Computed values

rVV10 run on PdPt2Fe [Pmmm, No. 47] finished: calculated band-gap energy = 0.00 eV
MS0 run on InSc2S [R-3m, No. 166] (remark: doubtful: it includes the strain energy of another functional's geometry) finished: formation energy per atom = -1.25 eV/atom